Computed values

Q: What does GGA-PBEsol give for NbRu₆Si₅ in No. 65 (remark: without LO-TO splitting)?
A: The top optical phonon is 428 cm⁻¹.

Q: What does MACE-MPA-0 (machine-learned potential) give for Mn₂Nb₂Cr₃Ru in No. 47 (remark: without LO-TO splitting)?
A: The top optical phonon is 276 cm⁻¹.

Q: What does GGA-PBEsol give for Hf₃Mn₃Ru₄Ir₂ in No. 123 (remark: without LO-TO splitting)?
A: The top optical phonon is 237 cm⁻¹.

Q: What does GGA-PBEsol give for MgMn₄S₃Se₂ in No. 160 (remark: not the ground state; without LO-TO splitting)?
A: The top optical phonon is 338 cm⁻¹.